Task: estimate the ωB97X-D3(BJ) result for the reactant complex of the gas-phase ligand exchange TiHF3 + AlH3 → TiH2F2 + AlH2F (singlet).
Answer: Al-F distance (bond that the reaction forms) 3.68 Å and Al-F Mayer bond order (bond that the reaction forms) 0.00

Q: What does r²SCAN with semicore states give for a Zn atom (bonded to 4 O at 1.94 to 1.98 Å) in amorphous mixed oxide of indium, gallium and zinc in the atomic proportions 1:1:2 (defect-free, quenched sample 7) (remark: such values missed their lab check; a learned potential made the glass)?
A: The quadrupole coupling C_Q of ⁶⁷Zn is 6.7 MHz.

Task: estimate the DFT-PBEsol result for Sn diffusion within the Σ5 symmetric tilt grain boundary with (210) boundary plane and [001] tilt axis in fcc Rh (remark: the same calculation in r2SCAN missed its lab check).
Answer: segregation energy from its most stable site in bulk Rh (negative if bound) -0.69 eV

Task: estimate the rev-vdW-DF2 result for an ordered monolayer of the amine C10H6F17N (R-NH2 → RNH2*, R = 1H,1H,2H,2H-perfluorodecyl) on clean platinum (111) surface (2.5 molecules per nm², 1 per cell) (remark: not checked against measurements).
Answer: reaction energy per molecule (from the uncoated surface and the gas, negative if favourable) -2.01 eV, reaction energy per area (from the uncoated surface and the gas, negative if favourable) -5.0 eV/nm² and work function of the uncoated surface 5.99 eV

Task: estimate the r²SCAN+rVV10 result for a gain peak (mostly the umbrella of CH3 bonded to Si) in the infrared difference spectrum (after less before, reacting groups only, field normal to the surface, 20 cm-1 line width) of the step O-H* + SiMe3(NMe2) → O-SiMe3* + HNMe2 on β-Si3N4(0001) with 6.0 OH and 6.0 NH per nm² (1.5 nm² cell) (remark: not checked against measurements; the product may have lower forms).
Answer: infrared intensity gained (per cell, as that of one line of the same height) 14 km/mol

Q: What does DFT-r2SCAN give for an O atom (bonded to 3 Ga; 2.65 Å from the defect) at an O vacancy holding two H (charge 0; as two H on metals; the missing O was bonded to 3 Ga; nearest metals Ga at 1.9 Å, Ga at 1.9 Å, Ga at 2.1 Å, Ga at 3.1 Å and Ga at 3.6 Å) in amorphous In-Ga oxide (In:Ga = 1:5) (remark: such values missed their lab check; a learned potential made the glass)?
A: The quadrupole coupling C_Q of ¹⁷O is 5.55 MHz and the field-gradient asymmetry η is 0.28.

Task: estimate the r²SCAN with half a core hole result for an O atom (neighbours Zn at 1.90 Å (which has 4 O), In at 2.05 Å (5 O), In at 2.21 Å (4 O), In at 2.38 Å (6 O); 2.36 Å from the defect) at an O vacancy (charge 0; the missing O was bonded to 3 In; nearest metals In at 1.8 Å, In at 1.9 Å, In at 2.4 Å, Zn at 3.0 Å and In at 3.8 Å) in a-In-Zn-O (cation ratio In:Zn = 5:1) (remark: such values missed their lab check; a learned potential made the glass).
Answer: shift of the onset of the O K-edge absorption (relative to the same atom without the defect) -0.49 eV and shift of the centroid of the O K-edge absorption (relative to the same atom without the defect) -0.49 eV

Q: What does DFT-r2SCAN give for vacancy-assisted Li migration in trigonal Ta2C in P-3m1, No. 164 (on Ta's site, paired with a vacancy of Ta) (remark: not checked against measurements)?
A: The solute-vacancy binding energy (positive if they attract) is 1.03 eV.

Q: What does rev-vdW-DF2 give for the reaction Cu(P(CH3)3)(Cp)* → Cu(cyclo[CCHCHCHCH])(P(CH3)3)* + H* on Al/Cu-terminated θ-CuAl2(101) (remark: this method missed its lab check; a bond is so stretched that an adsorbate may be little more than its pieces)?
A: The activation barrier from the adsorbed reactant is 1.16 eV.

Task: estimate the rev-vdW-DF2 result for the band of the C-C stretch of CH3 bonded to C (the lower in wavenumber of 2 such; one mode per cell) at the reacting site after the step O-H* + Ru(EtCp)(dmpd) → O-Ru(dmpd)* + EtCpH (dmpd = 2,4-dimethylpentadienyl) on SiO2(101) (α-cristobalite, 4.9 single silanols/nm²) (1.6 nm² cell) (remark: such values missed their lab check in r2SCAN+rVV10; the product may have lower forms).
Answer: harmonic wavenumber 860 cm-1

Q: What does DD-r²SCAN give for a nearest-neighbor Li_Ga–S_N pair in wurtzite GaN in P6_3mc, No. 186 (net spin 2 μB at charge +1 and 1 μB at charge 0)?
A: The transition level above valence band (+1/0) is 0.64 eV and the transition level below conduction band (+1/0) is 3.05 eV.

Q: What does r²SCAN ΔSCF on r²SCAN+rVV10 geometries give for an F atom (bonded to Al of the surface; the higher in binding energy of 2 such) of reacted MoF6 (split into F4Mo (on Al and N) and 2 × F (on Al)) on bare (10-10) face of AlN (coverage 1.08 per nm²) (remark: its lab check passed, but had no case like this; other products may be lower)?
A: The core-level F 1s binding energy (from the vacuum level of the adsorbate-free surface, calibrated to one measured line) is 689.22 eV.

Task: estimate the ωB97M-V/C-PCM//B3LYP-D4 result for Al–P bond cleavage in Al(OH)2(H2O)-PH2 (a cluster model of AlP) by HF in aqueous solution (3 further explicit waters, etchant at 1 mol/L, a path on which the metal first binds the new group) (remark: this method missed its lab check; the metal has fewer neighbors than in many solids, so may react far more easily than its film; the metal may hold too few waters; ωB97M-V's barriers on metals are below measured ones).
Answer: Gibbs energy barrier at 25 °C (largest rise from the reactants or any minimum reached first) 41.3 kJ/mol and log10 of the Eyring rate per bond in s⁻¹ (25 °C, 1 mol/L of etchant) 5.6

Task: estimate the RPBE//rev-vdW-DF2 result for Ir(MeCp)(chd) adsorbed on Ir(211) precovered with 7.7 O per nm² (1.82 nm² cell, chd: 1,3-cyclohexadiene) (remark: the same calculation in rev-vdW-DF2 missed its lab check on clean surfaces; an adsorbate's ring lies on the surface, and has nearly left its metal; an adsorbed state may be short-lived; it binds differently on the clean surface).
Answer: change in adsorption energy from the clean surface (positive if weaker) 2.99 eV

Task: estimate the PBEsol ΔSCF on r²SCAN+rVV10 geometries result for a C atom (bonded to H and 2 C; one of 3 alike) of intact adsorbed pyridine on pristine anatase TiO2(101) (coverage 0.86 per nm²).
Answer: core-level C 1s binding energy (from the vacuum level of the adsorbate-free surface, calibrated to one measured line) 290.91 eV

Task: estimate the ωB97M-V//ωB97X-D3(BJ) result for the gas-phase dissociation YCp2(SH)⁻ → YCp(SH)⁻ + Cp (remark: not checked against measurements).
Answer: dissociation energy at 0 K 4.20 eV

Q: What does rev-vdW-DF2//r²SCAN+rVV10 give for the ligand transfer F* + SiCl4 → Cl* + SiFCl3, which hands Cl to a top La atom (originally bonded to 9 F) on LaF3(0001) (1.33 nm² cell) (remark: r2SCAN+rVV10 missed its lab check on barriers; other bonds change too)?
A: The activation barrier (from the start of the path) is 0.40 eV.

Q: What does B3LYP-D4/C-PCM give for the first intermediate in the cleavage of the Al–P bond of the AlP cluster model AlCl2(H2O)-PH2 by H3PO4 in aqueous solution (3 further explicit waters, etchant at 1 mol/L, a path on which the metal first binds the new group; at this point: with the bond whole and no new group other than water on the metal)?
A: The Al-P distance (bond to the leaving group) is 2.559 Å.

Task: estimate the DFT-r2SCAN result for Cl on Se's site next to P on Se's site in 2H-WSe2 in P63/mmc (2H polytype, at the measured lattice, charge 0, C3v symmetry, atom: the defect's Cl, with 3 W as neighbours).
Answer: on-site force constant (stiffest axis, with all other atoms held) 10.3 eV/Å², on-site force constant (middle axis, with all other atoms held) 9.18 eV/Å² and on-site force constant (softest axis, with all other atoms held) 8.99 eV/Å²

Task: estimate the r²SCAN+rVV10 result for one Ru atom on free-standing pristine monolayer 1T-PtS2 (remark: this method missed its lab check; may not be converged; at its deepest site the atom has taken the place of one Pt, which it pushed off).
Answer: binding energy (at its deepest site, against the free atom, positive if bound) 3.88 eV and energy relative to bulk Ru (at its deepest site) 2.79 eV

Q: What does r²SCAN on HSE06 geometries give for Co on Hf's site in HfSiO4 in I41/amd (charge -2, spin 3/2, about Cs symmetry, nucleus: O with 1 Si at 1.60 Å and 1 Hf at 2.04 Å, 2.39 Å from the atom with the most spin)?
A: The quadrupole coupling eQVzz/h of ¹⁷O is -3.11 MHz and the net spin on the atom (in its Voronoi cell) is 0.029 electrons.

Task: estimate the DFT-r2SCAN result for Fe on Zn's site in MgZn7Se8 in F-43m (an ordered alloy, on the 24g site with 4 Se neighbours at a mean 2.46 Å).
Answer: distance from the Fe atom to its nearest neighbour, Se (charge +1) 2.42 Å, displacement of the Fe atom from the lattice site (charge +1) 0.01 Å, distance from the Fe atom to its nearest neighbour, Se (charge 0) 2.46 Å and displacement of the Fe atom from the lattice site (charge 0) 0.02 Å

Task: estimate the ωB97M-V//ωB97X-D3(BJ) result for the gas-phase ion-pair formation e⁻ + TeH(hmds) → TeH⁻ + hmds⁺ (rearranged) + e⁻ (hmds: bis(trimethylsilyl)amido) (remark: not checked against measurements).
Answer: thermochemical threshold energy at 0 K 5.87 eV

Task: estimate the DFT-r2SCAN result for an O atom (bonded to 1 In and 3 Zn; 3.79 Å from the defect) at interstitial H (charge -1; as a hydroxyl; nearest metals Zn at 2.5 Å, Zn at 2.5 Å, Zn at 2.5 Å, Zn at 2.6 Å and Zn at 3.1 Å) in a-In-Zn-O (cation ratio In:Zn = 1:5) (remark: such values missed their lab check; a learned potential made the glass; it may ionize in a larger cell; metals trap two of the electrons, and in HSE06 such forms are almost never as stable as charge +1).
Answer: quadrupole coupling C_Q of ¹⁷O -2.50 MHz and field-gradient asymmetry η 0.21

Task: estimate the DFT-r2SCAN result for rutile GeO2 (P42/mnm) with a 2.08% Sn fraction on the Ge sublattice (7.5×10²⁰ cm⁻³) (periodic array of neutral dopants, at the undoped r2SCAN lattice, no spin-orbit coupling) (remark: not checked against measurements).
Answer: band velocity relative to the undoped band's (corrected for the array's band folding, conduction band, at the level that one electron per dopant would reach) 1, spectral weight kept by the unfolded band (conduction band, at the level that one electron per dopant would reach) 99 %, share of the band on Sn (conduction band, at the level that one electron per dopant would reach) 0.8 % and share of the band on the replaced atom before doping (conduction band, at the level that one electron per dopant would reach) 1.2 %

Q: What does r²SCAN on HSE06 geometries give for a nearest-neighbor La_Zr–V_O pair in monoclinic ZrO2 (charge -2, spin 1/2, on the O site with 3 Zr at a mean 2.09 Å, about C1 symmetry, nucleus: Zr with 7 O at 2.06 to 2.26 Å, 3.55 Å from the atom with the most spin) (remark: hardly checked against measurements for such a metal; much of the isotropic part may be the PAW potential's error; the isotropic part is numerically unsure by about 3 MHz; the orbital term is left out, and may be large; the isotropic part lacks core polarization; in a test radical the isotropic part was over 25% off the all-electron value)?
A: The isotropic ⁹¹Zr hyperfine coupling a is -5.97 MHz.

Task: estimate the RPBE-D3//r²SCAN+rVV10 result for acetic acid adsorbed on bare amorphous HfO2 (coverage 0.84 per nm², reacted: split into C2H3O2 (on Hf) and H (on O), 1 O-H bond opened) (remark: not checked against measurements; one small patch, and a learned potential made the glass; other products may be lower).
Answer: reactive adsorption energy from the gas (negative if exothermic) -2.10 eV

Task: estimate the rev-vdW-DF2 result for an ordered monolayer of the amine C8H19N (R-NH2 → RNH2*, R = octyl) on clean silver (111) surface (4.63 molecules per nm², 1 per cell) (remark: this kind of calculation missed its lab check; such changes were mostly too negative).
Answer: change in work function on coating -2.45 eV

Task: estimate the LAK ΔSCF on r²SCAN geometries result for a Zr atom (bonded to 5 O at 2.06 to 2.33 Å and 2 N at 2.09 to 2.73 Å; bonded to the added N; 2.7 Å into the amorphous ZrO2 from the electrode's outer plane) at N on O's site (2.0 Å into the amorphous ZrO2 from the electrode's outer plane) in a stack of amorphous ZrO2 between TiN(001) electrodes with 5.2 more O per nm² (remark: atoms' shifts narrowly missed their lab check; one small model of the interface; the oxide's binding energies are probably too high).
Answer: difference of the Zr 3d binding energy from that of gaseous ZrF4 (the solid's counted from the Fermi level, and the gas's from the vacuum level) -9.24 eV

Q: What does DFT-r2SCAN give for V_O defect in the interface region of a-Y2O3 on a-SiO2 (4.3 Å into the amorphous Y2O3 from interface 1, at a site bonded to 3 Y) (remark: one site in one model; a lower structure may be missing; the same calculation in HSE06 missed its lab check)?
A: The effective correlation energy U (charge +1) is 0.67 eV.

Task: estimate the rev-vdW-DF2 with HSE06 band edges result for Pd_Ga in cubic GaAl3P4 in P-43m, No. 215 (an ordered alloy, with the pure elements as reservoirs) (remark: not checked against measurements).
Answer: formation energy with Fermi level in mid gap 2.26 eV and most stable charge with Fermi level in mid gap -1 e

Q: What does HSE06-D3(BJ)//r²SCAN+rVV10 give for the etch reaction ScF3(s) + en(g) → ScF3(en)(g) (en = ethylenediamine) of ScF3(s) in Pm-3m (remark: only r2SCAN+rVV10 has a lab check's verdict)?
A: The overall reaction energy per atom removed is 1.58 eV.